DFT results

Rh2As [Fm-3m] (r2SCAN structure) was studied in r2SCAN + Boltzmann transport with a constant mean free path (remark: this method missed its lab check), where its low-field ordinary Hall constant at 295 K (positive if hole-like) equals 2.76 ×10⁻¹⁰ m³/C.
the reaction Ru(C6H6)(chd)* → Ru(cyclo[CH2CHCHCHCHCH])(C6H6)* + H* on Ru(0001) precovered with 10.1 H per nm² (1.59 nm² cell, chd: 1,3-cyclohexadiene) was studied in r2SCAN+rVV10//rev-vdW-DF2 (remark: the same calculation in rev-vdW-DF2 missed its lab check on clean surfaces' barriers; the search may have missed a lower arrangement of the layer), where its E_a from the adsorbed reactant equals 1.29 eV and its transition-state destabilization relative to the clean surface, both energies referenced to the gas (positive = less stable) equals 0.26 eV.
Within r2SCAN on r2SCAN+rVV10 geometries, a surface C atom (bonded to 4 Si; 1.5 Å below the surface's top heavy atom; one of 8 alike) of bare 4H-SiC(11-20) is found to have a C Bader charge (ground state) of -2.72 e and a C Bader charge (core-hole state, incl. hole charge) of -2.37 e.
Si substituting for In adjacent to a Ga vacancy defect in CuAu-I ordered InGaAs2 (ordered phase of the alloy, minimum-energy defect configuration at each q) was studied in DD-r2SCAN (remark: not checked against measurements), where its (0/−1) charge transition level above the VBM equals 0.12 eV, its pressure coefficient of the energy separation from the VBM up to the (0/-1) level equals -10 meV/GPa and its pressure dependence of the (0/-1) level depth below E_C, d(E_C − E_T)/dP equals 109 meV/GPa.
Within r2SCAN, N on O's site in amorphous In-Ga-Zn oxide (In:Ga:Zn = 3:1:1) (at an O site originally bonded to In at 2.12 Å, In at 2.24 Å, In at 2.34 Å, In at 2.37 Å, Fermi level at the conduction band minimum, against ½N2 and ½O2) (remark: a learned potential made the glass; not checked against measurements, and a related check on crystals missed; one site in one model; includes a lasting rearrangement of the glass) is found to have an energy of formation for charge state +1 of 4.89 eV.
the reaction PF3* → PF2* + F* on Rh(211) was studied in RPBE//rev-vdW-DF2, where its E_a from the adsorbed reactant equals 1.04 eV and its transition-state level on the energy profile, with the gas-phase reactant as zero equals -0.32 eV.
Within r2SCAN+rVV10, a short-circuited TiN(111)/Al0.67Sc0.33N(0001)/TiN(111) capacitor with a wurtzite film and Ti-terminated electrodes (8 cation planes thick, ordered alloy with zigzag chains of the rarer cation, rock-salt TiN strained to fit the film, abrupt single-domain model, with 1/3 N removed for each outermost cation at its top interface, polarized toward the top interface, at the interface that the polarization points away from) (remark: not checked against measurements; the electrode is strained by up to 5.6%) is found to have an interlayer spacing between the last cation layer of the film and the first electrode layer of 2.46 Å, a buckling of the first electrode layer of 0.08 Å, a Bader charge summed over the near half of the electrode, per interface area of 5.68 e/nm², a mean Bader charge on the outermost nitrogen atoms of the film of -2.19 e and a maximum height of the film's N atoms above its outermost cation plane of 0.84 Å.
Within LAK on r2SCAN geometries, an In atom (bonded to 5 O at 2.06 to 2.21 Å) (the 2nd highest in coupling of 3 such) in amorphous In-Ga-Zn oxide (In:Ga:Zn = 10:1:1) (defect-free, quenched sample 1) (remark: such values missed their lab check, which had only other elements; a learned potential made the glass) is found to have a ¹¹⁵In NMR quadrupolar coupling parameter C_Q of -174 MHz.
Within scalar-relativistic Hartree-Fock, an isolated neutral K–Hg atom pair (head-on approach along the lowest potential curve found, at the stated c.m. energy) (remark: not checked against measurements) is found to have an apsis of the collision at 1000 eV of 0.633 Å and an apsis of the collision at 3000 eV of 0.4447 Å.
Within r2SCAN ΔSCF on r2SCAN+rVV10 geometries, an Al atom (bonded to F and 2 C, and to 2 Cu of the surface) of intact adsorbed AlMe2F on bare Cu(111) slab (adsorbed at a surface density of 1.14 × 10¹⁴ per cm²) (remark: not checked against measurements) is found to have a core-level Al 2p3/2 binding-energy shift (relative to Al bonded to F and 2 C in gaseous AlMe2F, after adding the adsorbate-free surface's work function) of -3.09 eV, an initial-state part of the Al 2p3/2 shift (relative to Al bonded to F and 2 C in gaseous AlMe2F, after adding the adsorbate-free surface's work function) of -0.01 eV and a final-state (screening) part of the Al 2p3/2 shift (relative to Al bonded to F and 2 C in gaseous AlMe2F, after adding the adsorbate-free surface's work function) of -3.08 eV.
a short-circuited MIM structure (insulator: wurtzite GaN(0001), electrodes: MoSi2(110)) (8 cation planes thick, tetragonal MoSi2 strained to fit the film, single domain, at the interface that the polarization points toward) was studied in r2SCAN+rVV10 (remark: not checked against measurements; the electrode is strained by up to 5.8%; an electrode reconstructed; an interface reacted; the film reconstructed here), where its interlayer spacing between the last cation layer of the film and the first electrode layer equals 2.50 Å, its buckling of the first electrode layer equals 0.37 Å, its Bader charge summed over the near half of the electrode, per interface area equals 1.52 e/nm², its mean Bader charge on the outermost nitrogen atoms of the film equals -1.61 e and its maximum height of the film's N atoms above its outermost cation plane equals 1.75 Å.
Within HSE06 (partly with r2SCAN force constants) + T-matrix and Boltzmann transport, interstitial O in zinc-blende InP [F-43m] (neutral, 1e20 defects/cm³, 300 K, relaxation-time approximation) (remark: the same calculation in r2SCAN missed its lab check; rough, as an atom is too loosely held to be harmonic) is found to have a frequency below which phonons contribute 50% of κ_L of 1.3 THz and a MFP below which phonons contribute 50% of the lattice thermal conductivity of 240 nm.
rutile TiO2 with 4 Al for Ti and 2 O vacancies in 12 formula units (one quasi-random cell, stress-free, space group Pm, the ideal rutile cell's axes a ≤ b) was studied in r2SCAN+rVV10 (remark: not checked against measurements; undoped rutile TiO2 comes out much too soft; includes local shifts around the defects), where its average polar displacement of Ti along a equals 0.020 Å, its average Ti polar off-centering along b equals 0.020 Å, its average polar displacement of Ti along c equals 0.043 Å and its ionic polarization calculated from formal charges equals 4.4 μC cm⁻².
H in place of O at the 180° domain wall on (010) in polar orthorhombic (Pca21) HfO2 (with the tetragonal pattern kept and the polar layers in register, charge +1, defect at (0.25, 0.75, 0.25) of the non-polar parent's cell, 3-fold O site, one defect per 53 Å² of wall, wall moving with oxygen staying in its cation tetrahedron) was studied in r2SCAN on r2SCAN+rVV10 geometries (remark: not checked against measurements; uncorrected for its images' field, which can attract the wall), where its energy barrier for the domain wall to step through the defect in the easier direction equals 0.145 eV, its activation energy of the single wall step that crosses the defect, taken in the harder direction equals 0.145 eV, its overall DW propagation barrier across the defect site (easier direction) equals 0.327 eV and its maximum cumulative energy rise as the domain wall passes the defect, harder direction equals 0.333 eV.
the gas-phase dissociation MoO2Cl(OEt) → MoO2(OEt) + Cl was studied in PBE0-D3(BJ)//ωB97X-D3(BJ) (remark: not checked against measurements), where its bond dissociation energy at 0 K equals 4.28 eV.
F substituting for O adjacent to Ti substituting for Hf in HfO2 [Pca2_1] (lowest-energy configuration for each charge state) was studied in DD-r2SCAN (remark: the supercell may bias an open shell's anisotropy; not checked against measurements), where its lowest eigenvalue of the elastic dipole tensor in charge state -1, with the Fermi level at the VBM (positive for lattice expansion) equals 0.9 eV, its intermediate principal double-force moment of the defect (elastic dipole, positive = expansive), charge -1, Fermi level at the top of the valence band equals 4.2 eV and its P_max(q = -1, E_F = E_VBM), largest eigenvalue of the elastic dipole tensor (positive = expansion) equals 8.3 eV.
The removal of one surface atom as SiF4(g) on initially bare Si0.5Ge0.5(100), with buckled dimers (p(2×2)), after adsorbing 6.5 HF per nm² (1.23 nm² surface cell) was studied in RPBE//r2SCAN+rVV10 (remark: not checked against measurements; a rebuilt layer, which a real surface needn't reach; an upper bound; one random arrangement of the alloy), where its E_removal (easiest site found, any ligands from the surface) equals 0.63 eV.
Within PBE0-D3(BJ)//ωB97X-D3(BJ), the entrance-channel complex of the gas-phase GaF3 + Al(CH3)2Cl → GaClF2 + Al(CH3)2F exchange reaction (total electron spin 0) (remark: not checked against measurements) is found to have an enthalpy change from the free reactants at 298 K of -176.2 kJ/mol.
hydrogen interstitial (H_i) in amorphous In-Zn oxide with In:Zn = 1:3 (structure 7, 153 atoms per cell) was studied in r2SCAN + transition-state theory (remark: a learned potential made the glass; the activation energy is too high, to judge by measurements), where its activation energy of the defect's diffusivity at charge +1, 100 to 400 °C equals 1.27 eV and its log10 of the frequency factor D_0 for diffusion in cm²/s, charge +1, 100–400 °C equals -0.5.
Within optB88-vdW//rev-vdW-DF2, adsorbed Ta(CH3C(CH2)CH3)F4 on the aluminum-terminated (110) surface of Al3Ta (remark: the same calculation in rev-vdW-DF2 missed its lab check) is found to have an E_form using solid Ta and CH4, HF and H2 gases as references of -3.80 eV.
The etch step (*N)2(*NH)SiF + HF(g) → (*N)2SiF2 + *NH2 (HF breaking the Si-N back bond (to *NH)) on a-Si3N4 surface at coverages of 4.3 nm⁻² for NH2 and 4.3 nm⁻² for NH (attack on the 1.70 Å bond of the Si with pre-reaction bonds to F (1.61 Å) and N (1.70, 1.78, 1.82 Å), in a cell of 1.16 nm²) was studied in HSE06-D3(BJ)//r2SCAN+rVV10 (remark: not checked against measurements; one patch of a glass that a learned potential made; one site of one small amorphous model; other bonds change too; the surface is metastable, as it has a lower form), where its product energy relative to the separated reactants at the best site found equals 1.23 eV.
A Hf atom (in C6H18HfN3; bonded to 3 N, and to O of the surface) of the adsorbed product of the step O-H* + Hf(NMe2)4 → O-Hf(NMe2)3* + HNMe2 on Ge(100)-(2×1) with every dimer capped by one OH and one H, the OH groups aligned on one side of the row (adsorbed at a surface density of 0.78 × 10¹⁴ per cm²) was studied in PBEsol ΔSCF on r2SCAN+rVV10 geometries (remark: its lab check passed, but had no case like this; its calibration, in a metal, may not carry over; the product may have lower forms; less sure for a transition metal in a compound), where its Hf 4f7/2 core-electron binding energy (CEBE) from the adsorbate-free substrate's vacuum level on a scale anchored to one measured line equals 19.60 eV.
Within LAK ΔSCF on r2SCAN geometries, an In atom (neighbours O at 2.03, 2.12 and 2.16 Å; H at 1.71 Å; nearest metal Zn at 3.03 Å; 1.71 Å from the defect) at an O vacancy holding two H (charge +2; as one H on metal and a hydroxyl; the missing O was bonded to 2 In and 1 Zn; nearest metals In at 2.0 Å, Zn at 2.5 Å, Zn at 2.8 Å, Zn at 3.7 Å and Ga at 4.0 Å) in low-density a-InGaZnO4 (ρ = 4.75 g/cm³) (remark: not checked against measurements; a learned potential made the glass; includes a lasting rearrangement of the glass; without the cell's charged background, about 0.2 eV higher per unit of positive charge) is found to have a ΔBE(In 3d) relative to the In mean in the defect-free film of 0.21 eV.
An O atom (bonded to 3 In; to 3 In and 1 Zn without the defect; 1.48 Å from the defect) at interstitial H (charge +1; as a hydroxyl; nearest metals Zn at 2.3 Å, In at 2.6 Å, Ga at 2.7 Å, In at 2.7 Å and In at 2.9 Å) in amorphous In-Ga-Zn oxide (In:Ga:Zn = 4:1:1) was studied in r2SCAN (remark: such values missed their lab check; a learned potential made the glass; includes a lasting rearrangement of the glass; the sign means little, as η is near 1), where its ¹⁷O quadrupole coupling constant (C_Q) equals 3.85 MHz and its asymmetry parameter η of the electric field gradient tensor equals 0.90.